DFT results

DFT-r2SCAN run on tetragonal LiRb2TeF in P4/mmm finished: average electron effective mass = 0.35 m_0
vdW-DF3-opt2 run on trigonal HgAlSCl in P3m1 finished: average electron effective mass = 0.34 m_0
DFT-r2SCAN run on YSc2GaN4 in R3m finished: average electron effective mass = 0.35 m_0
DFT-r2SCAN run on monoclinic tin vanadium oxide SnV2O6 in C2/c (remark: doubtful) finished: average electron effective mass = 2.27 m_0
r²SCAN+D3(BJ) run on triclinic palladium platinum tin sulfide PdPtSn2S8 in P-1 finished: average electron effective mass = 0.59 m_0
DFT-PBEsol run on tetragonal Rb5NaO2Te in P4/mmm finished: average electron effective mass = 0.35 m_0
TASK run on tetragonal silver bismuth fluoride AgBiF4 in P4/mmm finished: average electron effective mass = 0.55 m_0
DFT (LDA) run on Cs2NaAlBr3F3 in Fmm2 finished: average electron effective mass = 0.59 m_0
DFT-PBEsol run on cubic ordered SrTe0.25S0.75 in Pm-3m finished: average electron effective mass = 0.37 m_0
HSE03 run on NaCuS in P63/mmc finished: average electron effective mass = 0.19 m_0
PBEsol+D3(BJ) run on CsCaBr2Cl in Cmmm finished: average electron effective mass = 0.59 m_0
DFT-PBEsol run on monoclinic Sc2InAlGa2N6 in Pm finished: average electron effective mass = 0.28 m_0
DFT-r2SCAN run on monoclinic yttrium aluminum indium oxide Y2AlInO6 in P21/c finished: average electron effective mass = 0.46 m_0
MS1 run on orthorhombic GaAl3As3Sb in Pmm2 (remark: doubtful: the cell isn't fully relaxed) finished: average electron effective mass = 0.15 m_0
r²SCAN+D3(BJ) run on triclinic SnGe2S5Te in P1 (remark: doubtful) finished: average electron effective mass = 0.38 m_0
LMBJ run on trigonal strontium aluminum carbide SrAl2C2 in P-3m1 finished: average electron effective mass = 0.41 m_0
DFT-r2SCAN run on LiIn2SbTe2 in I-4m2 finished: average electron effective mass = 0.10 m_0
TASK run on tetragonal ordered Sn0.5Ge0.25Si0.25 in P-4m2 finished: average electron effective mass = 0.12 m_0
OFR2 run on rhombohedral bismuth gold telluride BiAuTe2 in R-3m finished: average electron effective mass = 0.19 m_0
DFT-PBEsol run on trigonal LiHgSBr in P3m1 finished: average electron effective mass = 0.07 m_0
DFT-r2SCAN run on cubic intermetallic TiRhBi in F-43m finished: average electron effective mass = 0.69 m_0
DFT (LDA) run on monoclinic Cu2CdSiSTe3 in Cm (remark: doubtful) finished: average electron effective mass = 0.09 m_0
HISS run on CsSeO4 in P-1 finished: average electron effective mass = 0.84 m_0
DFT-HSE06 run on trigonal sodium rhodium selenide NaRhSe2 in P-3m1 finished: average electron effective mass = 0.30 m_0